Calculated properties

* Sn3O4 (space group P21/c), +1% axial strain in the [001] direction: r²SCAN+rVV10 lattice constant a 8.127 Å, lattice constant b 4.813 Å, lattice constant c 5.805 Å, density 6.163 g/cm³, mean distance to the nearest neighbour 2.068 Å, shortest distance from O to its first shell of neighbours 2.066 Å